Computed values

r²SCAN ΔSCF run on α-Al2O3 (R-3c), Os on Al's site, charge -1, atom: O with 3 Al at 1.79 to 1.93 Å and 1 Os at 2.09 Å, 2.1 Å from the defect (remark: such values missed their lab check) finished: core-level O 1s binding-energy shift (relative to the perfect crystal) = -0.88 eV, initial-state part of the O 1s shift (relative to the perfect crystal) = -0.65 eV, final-state (screening) part of the O 1s shift (relative to the perfect crystal) = -0.23 eV
HSE06 ΔSCF run on non-crystalline HfO₂ layer over a non-crystalline InGaZnO₄ underlayer, O atom (bonded to 3 Hf at 2.05 to 2.19 Å; 5.4 Å from the defect's centre; 4.1 Å into the amorphous HfO2 from the interface) at an O vacancy with added 2 F (charge 0; 0.8 Å into the amorphous HfO2 from the interface) in a stack (remark: atoms' shifts narrowly missed their lab check; one small model of the interface; includes a wider rearrangement of the stack; atoms move off their sites; the band offset between the layers probably has the wrong sign) finished: core-level O 1s binding-energy shift (relative to the mean line inside the amorphous InGaZnO4 without the defect) = -1.28 eV
HSE06 ΔSCF on r²SCAN geometries run on Si2N2O (Cmc21), B on Si's site, charge -1, atom: O with 1 B at 1.48 Å and 1 Si at 1.60 Å, 1.5 Å from the defect (remark: such values missed their lab check) finished: core-level O 1s binding-energy shift (relative to the perfect crystal) = -1.57 eV
HSE06 ΔSCF on r²SCAN geometries run on In-Ga-Zn oxide (amorphous, 2:1:1 metal atomic ratio), O atom (neighbours Ga at 1.83 Å (which has 4 O), Zn at 1.92 Å (4 O), Zn at 1.98 Å (3 O); 2.83 Å from the defect) at interstitial H (charge -1; as H on metal; nearest metals Zn at 1.6 Å, In at 2.0 Å, In at 2.4 Å, Zn at 2.8 Å and Ga at 3.7 Å) (remark: not checked against measurements; a learned potential made the glass; usually not the lowest form at this charge; includes a lasting rearrangement of the glass; without the cell's charged background, about 0.2 eV higher per unit of positive charge) finished: core-level O 1s binding-energy shift (relative to its element's mean in the defect-free film) = -0.41 eV
HSE06 ΔSCF on r²SCAN geometries run on In-Ga-Zn oxide (amorphous, 3:1:1 metal atomic ratio), O atom (neighbours Zn at 1.99 Å (which has 3 O), In at 2.07 Å (6 O), In at 2.19 Å (6 O), In at 2.47 Å (7 O); 2.87 Å from the defect) at interstitial H (charge -1; as H on metal; nearest metals Zn at 1.6 Å, Zn at 1.7 Å, In at 2.6 Å, In at 2.7 Å and In at 3.5 Å) (remark: not checked against measurements; a learned potential made the glass; usually not the lowest form at this charge; includes a lasting rearrangement of the glass; without the cell's charged background, about 0.2 eV higher per unit of positive charge) finished: core-level O 1s binding-energy shift (relative to its element's mean in the defect-free film) = -0.62 eV
r²SCAN ΔSCF run on amorphous In-Ga-O with In:Ga = 3:1, O atom (neighbours In at 1.99 Å (which has 4 O), In at 2.05 Å (5 O), In at 2.13 Å (6 O); 2.01 Å from the defect) at an O vacancy (charge +2; the missing O was bonded to 3 In; nearest metals In at 2.2 Å, In at 2.3 Å, In at 2.3 Å, In at 3.6 Å and In at 3.6 Å) (remark: not checked against measurements; a learned potential made the glass; without the cell's charged background, about 0.2 eV higher per unit of positive charge) finished: core-level O 1s binding-energy shift (relative to its element's mean in the defect-free film) = 0.20 eV
HSE06 ΔSCF on HSE06+D3(BJ) geometries run on a-HfO₂ on monolayer MoS₂, O atom (bonded to 5 Hf at 2.13 to 2.79 Å; 2.3 Å from the defect's centre; 6.1 Å into the amorphous HfO2 from the interface) at an O vacancy (charge +2; 6.1 Å into the amorphous HfO2 from the interface) in a stack (remark: atoms' shifts narrowly missed their lab check; one small model of the interface; includes a wider rearrangement of the stack) finished: core-level O 1s binding-energy shift (relative to the same atom without the defect) = 0.48 eV
LAK ΔSCF on r²SCAN geometries run on In-Ga-Zn oxide (amorphous, 10:1:1 metal atomic ratio), O atom (neighbours In at 2.11 Å (which has 5 O), In at 2.15 Å (5 O), In at 2.18 Å (6 O), In at 2.35 Å (6 O)), quenched sample no. 4, free of defects (remark: not checked against measurements; a learned potential made the glass) finished: core-level O 1s binding-energy shift (relative to its element's mean in the defect-free film) = -0.40 eV
r²SCAN ΔSCF run on amorphous In-Zn-O with In:Zn = 1:1, O atom (neighbours Zn at 1.95 Å (which has 4 O), Zn at 2.04 Å (4 O), In at 2.21 Å (5 O), In at 2.23 Å (6 O)), quenched sample no. 3, free of defects (remark: not checked against measurements; a learned potential made the glass) finished: core-level O 1s binding-energy shift (relative to its element's mean in the defect-free film) = -0.16 eV
LAK ΔSCF on r²SCAN geometries run on amorphous InGaZnO4 (cooled at 270 K/ps), O atom (neighbours Zn at 1.93 Å (which has 4 O), Zn at 2.04 Å (4 O), Zn at 2.10 Å (3 O), In at 2.14 Å (5 O); 2.95 Å from the defect) at an O vacancy holding two H (charge 0; as two H on metals; the missing O was bonded to 3 Zn; nearest metals Zn at 1.6 Å, Zn at 2.1 Å, Zn at 2.3 Å, Zn at 3.1 Å and In at 3.7 Å) (remark: not checked against measurements; a learned potential made the glass) finished: core-level O 1s binding-energy shift (relative to its element's mean in the defect-free film) = 0.55 eV
LAK ΔSCF on r²SCAN geometries run on amorphous In-Ga oxide (In:Ga = 1:1), O atom (neighbours Ga at 1.84 Å (which has 4 O), Ga at 1.92 Å (4 O), In at 2.25 Å (6 O); 2.44 Å from the defect) at interstitial H (charge -1; as H on metal; nearest metals Ga at 1.6 Å, Ga at 2.5 Å, Ga at 2.5 Å, In at 2.9 Å and Ga at 3.2 Å) (remark: not checked against measurements; a learned potential made the glass; usually not the lowest form at this charge; without the cell's charged background, about 0.2 eV higher per unit of positive charge) finished: core-level O 1s binding-energy shift (relative to its element's mean in the defect-free film) = 0.32 eV
r²SCAN ΔSCF run on In-Ga-Zn oxide (amorphous, 1:1:2 metal atomic ratio), O atom (of a hydroxyl; neighbours Ga at 1.89 Å (which has 4 O), Zn at 2.16 Å (3 O), In at 2.50 Å (6 O); H at 0.966 Å; 0.97 Å from the defect) at interstitial H (charge -1; as a hydroxyl; nearest metals Ga at 2.5 Å, Zn at 2.8 Å, In at 2.9 Å, Ga at 3.0 Å and Zn at 3.3 Å) (remark: a learned potential made the glass; metals trap two of the electrons, and in HSE06 such forms are almost never as stable as charge +1; includes a lasting rearrangement of the glass; without the cell's charged background, about 0.2 eV higher per unit of positive charge) finished: core-level O 1s binding-energy shift (relative to its element's mean in the defect-free film) = 1.61 eV
PBEsol ΔSCF on r²SCAN+rVV10 geometries run on clean NiAl(110) surface, O atom (in C3NiO3; bonded to C; O-C 1.17 Å; one of 2 alike) of reacted Ni(CO)4 (split into C3NiO3 (on Al and Ni) and CO (on Ni)), coverage = 1.08/nm2 (remark: not checked against measurements; other products may be lower) finished: core-level O 1s binding-energy shift (relative to O bonded to C in gaseous Ni(CO)4, after adding the adsorbate-free surface's work function) = -4.04 eV
r²SCAN ΔSCF run on beta-gallium(III) oxide (C2/m), atom: O with 3 Ga at 1.84 to 1.94 Å, the higher in binding energy of 2 such (remark: such values missed their lab check) finished: core-level O 1s binding-energy shift (relative to the mean over O's sites in the perfect crystal) = 0.12 eV
HSE06 ΔSCF on r²SCAN geometries run on In-Ga-Zn oxide (amorphous, 5:1:3 metal atomic ratio), O atom (neighbours Zn at 1.96 Å (which has 4 O), Zn at 1.98 Å (4 O), In at 2.16 Å (5 O), In at 2.28 Å (6 O)), quenched sample no. 3, free of defects (remark: not checked against measurements; a learned potential made the glass) finished: core-level O 1s binding-energy shift (relative to its element's mean in the defect-free film) = 0.27 eV
PBEsol ΔSCF on r²SCAN geometries run on tetragonal hafnium silicate (HfSiO₄) (I4₁/amd), Al atom occupying a Si lattice site (Al(Si)), charge -1, atom: O with 1 Al at 1.72 Å and 2 Hf at 2.03 to 2.18 Å, 1.7 Å from the defect (remark: such values missed their lab check) finished: core-level O 1s binding-energy shift (relative to the perfect crystal) = -1.18 eV
r²SCAN ΔSCF run on amorphous Ga-Zn-O with Ga:Zn = 1:1, O atom (neighbours Ga at 1.83 Å (which has 4 O), Zn at 1.93 Å (4 O), Zn at 1.97 Å (5 O)), quenched sample no. 1, free of defects (remark: not checked against measurements; a learned potential made the glass) finished: core-level O 1s binding-energy shift (relative to its element's mean in the defect-free film) = -0.32 eV
r²SCAN ΔSCF on HSE06 geometries run on orthorhombic Hf₀.₅Zr₀.₅O₂(100)/amorphous SiO₂ stack, O atom (bonded to 1 Si at 1.70 Å, 1 Zr at 2.06 Å and 1 Hf at 2.20 Å; 2.2 Å from the defect's centre; 0.1 Å into the amorphous SiO2 from the interface) at an O vacancy (charge -2; 0.3 Å into the orthorhombic Hf0.5Zr0.5O2 from the interface) in a stack (remark: atoms' shifts narrowly missed their lab check; one small model of the interface; the alloy is an ordered stand-in; includes this model's interface dipole) finished: core-level O 1s binding-energy shift (relative to the mean line inside the orthorhombic Hf0.5Zr0.5O2 without the defect) = -0.53 eV
r²SCAN ΔSCF run on bixbyite indium(III) oxide, vacant O site (Va(O)), charge 0, atom: O with 4 In at 2.12 to 2.25 Å, 2.7 Å from the defect (remark: such values missed their lab check; this charge is never the stable one in HSE06) finished: core-level O 1s binding-energy shift (relative to the perfect crystal) = 0.08 eV, initial-state part of the O 1s shift (relative to the perfect crystal) = 0.39 eV, final-state (screening) part of the O 1s shift (relative to the perfect crystal) = -0.31 eV
HSE06 ΔSCF on r²SCAN geometries run on monoclinic zirconium dioxide, Ag atom occupying a Zr lattice site (Ag(Zr)), charge -1, atom: O with 1 Ag at 1.96 Å and 2 Zr at 2.04 to 2.20 Å, 2.0 Å from the defect (remark: such values missed their lab check) finished: core-level O 1s binding-energy shift (relative to the same site in the perfect crystal) = -0.12 eV, core-level O 1s binding-energy shift (relative to the mean over O's sites in the perfect crystal) = -0.37 eV
r²SCAN ΔSCF on r²SCAN+rVV10 geometries run on dehydrated a-SiO₂ (strained, exposed Si sites, 1.4 free OH nm⁻²), O atom (bonded to P, and to Si of the surface) of intact adsorbed BuPO3H2, coverage = 0.69/nm2 (remark: not checked against measurements; one small patch, and a learned potential made the glass; the surface is metastable, as it has a lower form; at best metastable, as a reacted form is lower) finished: core-level O 1s binding-energy shift (relative to O bonded to P in gaseous BuPO3H2) = 2.36 eV, initial-state part of the O 1s shift (relative to O bonded to P in gaseous BuPO3H2) = 3.08 eV, final-state (screening) part of the O 1s shift (relative to O bonded to P in gaseous BuPO3H2) = -0.72 eV
r²SCAN ΔSCF run on amorphous Ga-Zn-O with Ga:Zn = 5:1, O atom (neighbours Ga at 1.84 Å (which has 5 O), Ga at 1.84 Å (4 O), Ga at 2.07 Å (4 O); 2.46 Å from the defect) at an O vacancy holding one H (charge -1; as H on metal; the missing O was bonded to 3 Ga; nearest metals Ga at 1.5 Å, Ga at 1.7 Å, Ga at 1.9 Å, Ga at 3.3 Å and Ga at 3.5 Å) (remark: not checked against measurements; a learned potential made the glass; metals trap two of the electrons, and in HSE06 such forms are almost never as stable as charge +1; without the cell's charged background, about 0.2 eV higher per unit of positive charge) finished: core-level O 1s binding-energy shift (relative to its element's mean in the defect-free film) = -0.36 eV
HSE06 ΔSCF on r²SCAN geometries run on amorphous Ga-Zn oxide (Ga:Zn = 2:1), O atom (of a hydroxyl; neighbours Ga at 1.90 Å (which has 4 O), Zn at 1.99 Å (4 O), Zn at 2.19 Å (4 O); H at 1.005 Å; 1.01 Å from the defect) at interstitial H (charge -1; as a hydroxyl; nearest metals Ga at 2.4 Å, Zn at 2.4 Å, Ga at 2.7 Å, Ga at 2.9 Å and Ga at 2.9 Å) (remark: a learned potential made the glass; metals trap two of the electrons, and in HSE06 such forms are almost never as stable as charge +1; includes a lasting rearrangement of the glass; without the cell's charged background, about 0.2 eV higher per unit of positive charge) finished: core-level O 1s binding-energy shift (relative to its element's mean in the defect-free film) = 1.56 eV
LAK ΔSCF on r²SCAN geometries run on amorphous In-Ga-Zn oxide (In:Ga:Zn = 3:1:2), hydroxyl's O at interstitial H (charge +1) (remark: a learned potential made the glass; without the cell's charged background, about 0.2 eV higher per unit of positive charge; some sites aren't minima in HSE06; some sites include a lasting rearrangement of the glass) finished: core-level O 1s binding-energy shift (relative to its element's mean in the defect-free film, mean over 22 sites) = 1.64 eV, core-level O 1s binding-energy shift (relative to its element's mean in the defect-free film, lowest of 22 sites) = 0.85 eV, core-level O 1s binding-energy shift (relative to its element's mean in the defect-free film, highest of 22 sites) = 2.21 eV, core-level O 1s binding-energy shift (relative to its element's mean in the defect-free film, mean over the 3 sites where it's bonded to 2 In) = 1.60 eV, core-level O 1s binding-energy shift (relative to its element's mean in the defect-free film, mean over the 7 sites where it's bonded to 2 In and 1 Zn) = 1.65 eV, core-level O 1s binding-energy shift (relative to its element's mean in the defect-free film, mean over the 5 sites where it's bonded to 3 In) = 1.71 eV
PBEsol ΔSCF on r²SCAN geometries run on TiN(001)/a-Al₂O₃/TiN(001) stack with 5.2 extra O atoms per nm², O atom (bonded to 3 Al at 1.78 to 1.82 Å; 2.7 Å from the defect's centre; 3.8 Å into the amorphous Al2O3 from the electrode's outer plane) at an O vacancy (3.9 Å into the amorphous Al2O3 from the electrode's outer plane) in a stack (remark: atoms' shifts narrowly missed their lab check; one small model of the interface; the stack has a lower, rebuilt form) finished: core-level O 1s binding-energy shift (relative to the same atom without the defect) = 0.68 eV, initial-state part of the O 1s shift (relative to the same atom without the defect) = 0.62 eV, final-state (screening) part of the O 1s shift (relative to the same atom without the defect) = 0.06 eV
PBEsol ΔSCF on HSE06 geometries run on (001) silicon with Al₂O₃ over an interlayer of SiO₂, mean line of the regular O atoms inside the amorphous SiO2 on the channel's lower face in a stack (remark: one small model of the interface; includes this model's interface dipole) finished: core-level O 1s binding-energy shift (relative to the mean line inside the amorphous SiO2 on the channel's upper face) = -0.21 eV
r²SCAN ΔSCF run on In-Ga-Zn oxide (amorphous, 2:2:1 metal atomic ratio), O atom (of a hydroxyl; neighbours In at 2.08 Å (which has 5 O), In at 2.13 Å (6 O); H at 0.991 Å; 0.99 Å from the defect) at interstitial H (charge -1; as a hydroxyl; nearest metals Ga at 2.4 Å, In at 2.6 Å, In at 2.6 Å, In at 2.6 Å and In at 2.9 Å) (remark: a learned potential made the glass; it may ionize in a larger cell; metals trap two of the electrons, and in HSE06 such forms are almost never as stable as charge +1; without the cell's charged background, about 0.2 eV higher per unit of positive charge) finished: core-level O 1s binding-energy shift (relative to its element's mean in the defect-free film) = 0.49 eV
PBEsol ΔSCF on r²SCAN geometries run on W(001)/orthorhombic Hf₀.₅Zr₀.₅O₂/W(001) stack with 6.0 extra O atoms per nm², O atom (bonded to 2 Hf at 2.02 to 2.17 Å and 1 W at 2.07 Å; 2.5 Å from the defect's centre; 1.9 Å into the orthorhombic Hf0.5Zr0.5O2 from the electrode's outer plane that the polarization points away from) at interstitial O (in the electrode's outer plane that the polarization points away from) in a stack (remark: atoms' shifts narrowly missed their lab check; one small model of the interface; the stack has a lower, rebuilt form; the shift's zero is unsure by a few tenths of an eV) finished: core-level O 1s binding-energy shift (relative to the mean line 3 to 5.5 Å from the metal in the orthorhombic Hf0.5Zr0.5O2 without the defect) = -0.67 eV, initial-state part of the O 1s shift (relative to the mean line 3 to 5.5 Å from the metal in the orthorhombic Hf0.5Zr0.5O2 without the defect) = -0.36 eV, final-state (screening) part of the O 1s shift (relative to the mean line 3 to 5.5 Å from the metal in the orthorhombic Hf0.5Zr0.5O2 without the defect) = -0.31 eV
HSE06 ΔSCF run on atomistic model 2 of SiO₂ on the (001) surface of silicon, O atom (bonded to 2 Si at 1.61 to 1.62 Å with an angle of 170°; 2.3 Å from the defect's centre; 2.1 Å into the amorphous SiO2 from the interface) at an O vacancy (charge 0; 0.2 Å into the amorphous SiO2 from the interface) in a stack (remark: atoms' shifts narrowly missed their lab check; one small model of the interface) finished: core-level O 1s binding-energy shift (relative to the mean line inside the amorphous SiO2 without the defect) = -0.48 eV
PBEsol ΔSCF on r²SCAN+rVV10 geometries run on bare Ru(0001), O atom (in OH; bonded to H, and to 3 Ru of the surface) of reacted MeSO3H (split into CH3O2S (on Ru) and OH (on Ru)), coverage 0.99 per nm² (remark: not checked against measurements; other products may be lower) finished: core-level O 1s binding-energy shift (relative to O bonded to H and S in gaseous MeSO3H, after adding the adsorbate-free surface's work function) = -3.50 eV
r²SCAN ΔSCF on HSE06 geometries run on SiO2 on relaxed Si0.5Ge0.5(001), O atom (bonded to 2 Si at 1.62 to 1.68 Å with an angle of 117°; 3.1 Å from the defect's centre; 0.4 Å into the amorphous SiO2 from the interface) at a Ge dangling bond (backed by two Si and one Ge) (charge 0; spin moment 1 μB; 1.4 Å into the Si0.5Ge0.5 from the interface) in a stack (remark: atoms' shifts narrowly missed their lab check; one small model of the interface; the alloy is an ordered stand-in; the mean of any spin-split line) finished: core-level O 1s binding-energy shift (relative to the same atom without the defect) = -0.04 eV
r²SCAN ΔSCF on HSE06 geometries run on Al₂O₃ on the cation-terminated In₀.₅Ga₀.₅As(001) surface, O atom (bonded to 3 Al at 1.75 to 1.98 Å; 2.6 Å from the defect's centre; 5.8 Å into the amorphous Al2O3 from the interface) at an O vacancy (charge 0; 4.5 Å into the amorphous Al2O3 from the interface) in a stack (remark: atoms' shifts narrowly missed their lab check; one small model of the interface; the alloy is an ordered stand-in) finished: core-level O 1s binding-energy shift (relative to the mean line inside the amorphous Al2O3 without the defect) = -0.40 eV